{"formula": "Ti2GaC MAX phase", "xc": "HSE06 hybrid DFT", "remark": "doubtful: it includes the strain energy of another functional's geometry", "E_f [eV/atom]": -0.90}
{"formula": "InAlAsSb", "sg": "R3m, #160", "xc": "DFT (PBEsol)", "E_f [eV/atom]": -0.14}
{"formula": "TiPd4Al3", "sg": "R-3m, #166", "xc": "DFT (PBEsol)", "E_f [eV/atom]": -0.82}
{"formula": "TaRhSi", "sg": "Pnma, #62", "xc": "HSE06 hybrid DFT", "remark": "doubtful: it includes the strain energy of another functional's geometry", "E_f [eV/atom]": -1.04}